Task: estimate the HSE06 result for NiCu2In4 (R-3m).
Answer: minimum optical phonon frequency ω_min at the Γ point (imaginary modes negative) 71.55 cm-1

Task: estimate the WC result for Ba2AlIn3Se4Te4 (Pm, monoclinic) (remark: doubtful: it includes the strain energy of another functional's geometry).
Answer: BaAl2Se2Te2–BaIn2Se2Te2 mixing energy (Cccm endmembers as reference) 4.379 meV/atom

Q: What does r²SCAN+D3(BJ) give for Hf2Se3Te (Cm, monoclinic)?
A: The average volume per atom is 26.9 A^3/atom.

Q: What does PET-MAD-S 1.6 (machine-learned potential) give for InGa4As4Sb (Imm2, orthorhombic)?
A: The bulk elastic modulus is 58 GPa.

Q: What does r²SCAN+SOC give for ZrRu2Sn (Fm-3m)?
A: The density of electronic states g(E) within roughly 0.2 eV on either side of the Fermi level is 0.093 states/eV per atom.

Task: estimate the LDA result for SrNiSeO6 (P312).
Answer: minimum optical phonon frequency ω_min at the Γ point (imaginary modes negative) 132.2 cm-1

Task: estimate the rev-vdW-DF2 result for TiFe2Co2Au (Imm2) (+2% biaxial strain in the (001) plane, other dimensions held) (remark: doubtful).
Answer: density of electronic states g(E) within roughly 0.2 eV on either side of the Fermi level 0.790 states/eV per atom, spin polarization near EF -48.71 % and max. atomic spin moment ms 2.366 μB

Task: estimate the LDA result for SrMg2SbBi (P3m1, trigonal).
Answer: minimum optical phonon frequency ω_min at the Γ point (imaginary modes negative) 65.76 cm-1

Task: estimate the r²SCAN result for La2TiNbGe2 (P-4m2) (+1% biaxial strain in the (001) plane).
Answer: density of electronic states g(E) within roughly 0.2 eV on either side of the Fermi level 0.874 states/eV per atom, strain energy per atom 2.266 meV/atom and mean biaxial stress (tension positive) 1.375 GPa

Q: What does HSE06 give for MoAu6Zn (P4/mmm, tetragonal)?
A: The minimum optical phonon frequency ω_min at the Γ point (imaginary modes negative) is 57.06 cm-1.

Q: What does PET-OMat-S (machine-learned potential) give for Na2LaBiSe2S2 (P2/m, monoclinic)?
A: The average volume per atom is 26.8 A^3/atom.

Task: estimate the LDA result for Hf2Rh2AsP (P-4m2, tetragonal).
Answer: harmonic average of the effective mass of holes over crystal directions 0.276 m_e

Task: estimate the HISS result for TiPt2Cu (I4/mmm, tetragonal).
Answer: average volume per atom 14.1 A^3/atom

Q: What does PET-OMat-S (machine-learned potential) give for Ca2YS3 (P-3m1, trigonal) (uniaxially strained by -1.5% along [0001])?
A: The strain energy per atom is 1.444 meV/atom and the uniaxial stress (tension positive) is -1.367 GPa.

Q: What does PBEsol give for LiCaBi (P63mc, hexagonal)?
A: The θD from elastic constants is 157.1 K.

Q: What does LDA give for TiSnPtS6 (P3m1, trigonal) (remark: doubtful: the gap is so narrow that the bands may be inverted)?
A: The me* is 0.84 m_e.

Task: estimate the G0W0+BSE result for CdI2-type HfS2 (-0.75% (0001) biaxial strain).
Answer: lowest direct exciton binding energy 0.233 eV, energy of the lowest optically active exciton 2.787 eV and real part of the complex refractive index at 589 nm with excitonic effects 3.270
Experiment gives unstrained HfS2 (P-3m1) a refractive index of 2.49.

Q: What does DD-r²SCANH give for Mg2Cd3S5 (R3m, rhombohedral) (at 0.5 GPa)?
A: The calculated Eg is 3.44 eV.

Task: estimate the LDA result for Nb2CdCl6 (C2/m, monoclinic).
Answer: density of electronic states g(E) within roughly 0.2 eV on either side of the Fermi level 0.335 states/eV per atom

Q: What does PBEsol+DMFT give for VSnS2Se2 (P-3m1) (+2% biaxial strain in the (0001) plane)?
A: The calculated Eg is 0.00 eV.

Q: What does PBEsol give for AgCuPS4 (I-4)?
A: The ΔHf is -0.22 eV atom⁻¹.

Q: What does PBEsol give for Y2Ni2Ga (Immm) (-1.5% biaxial strain in the (001) plane) (remark: without LO-TO splitting)?
A: The highest phonon wavenumber at q = 0 (without LO–TO splitting) is 238 cm-1.

Q: What does r²SCAN give for GaAlPSb (Pmm2) (+3% biaxial strain in the (010) plane)?
A: The minimum optical phonon frequency ω_min at the Γ point (imaginary modes negative) is 90.47 cm-1, the average κL at 300 K is 24.01 W/(m K) and the κl,avg (300 K, no isotope scattering) is 24.68 W/(m K).

Q: What does SCAN+rVV10 give for Cs2SiGeH6 (Pm, monoclinic)?
A: The average volume per atom is 20.5 A^3/atom.